Computed values

* tetragonal Hf3Se2 in #139: optB86b-vdW density ρ 11.00 g cm⁻³, decomposition energy (negative if stable) 37 meV/atom, total density of states (TDOS) at EF 0.33 per eV per atom
* Th4Ge3Bi in Pm-3m: r2SCAN+rVV10 ΔHf -0.83 eV/atom
* tetragonal YReCoSi2 in #129: DFT (r2SCAN) max. atomic moment 0.64 μB, magnetization 0.00 T, magnitude of the spin polarisation of the Fermi-level density of states 0.00 %, min(E_non-FM) − EFM -12 meV per magnetic atom
* monoclinic Sr4CuO2(O2)3 in #9, (13-1) surface: r2SCAN+U+rVV10 surface energy γ 0.84 J/m^2
* CsSe3S3 in P-1: hybrid DFT (HSE06) calculated energy band gap 2.01 eV
* LaCl3 in Cmcm: r2SCAN+U, at the ground state's structure estimated energy separation from the Ce³⁺ 5d state to the conduction band minimum 0.34 eV
* orthorhombic InAsO4 in #63: DFT (r2SCAN) r2SCAN-calculated ε_inf 3.44
* triclinic EuIn11Ge6Te35I in #1: hybrid DFT (HSE06) calculated energy band gap 1.34 eV